Task: estimate the PBEsol result for TiTaO4 (space group Cmc2_1, orthorhombic).
Answer: volume 12.2 Å³ per atom

Q: What does TPSS give for ZrSi7C8 (space group Pm, monoclinic) (remark: doubtful: it includes the strain energy of another functional's geometry)?
A: The formation energy is -0.23 eV per atom.

Q: What does PBEsol give for A15 Mo3Al (space group Pm-3n, cubic) (biaxial ε∥ = +2.4%, (001) plane)?
A: The density of states within about 0.2 eV of the Fermi level is 0.458 states/eV per atom, the energy relative to the unstrained cell is 25.36 meV/atom and the mean in-plane stress, positive in tension is 11.02 GPa.

Q: What does RPBE give for lead zirconate (PbZrO3) (space group Amm2, orthorhombic)?
A: The calculated band gap is 2.75 eV.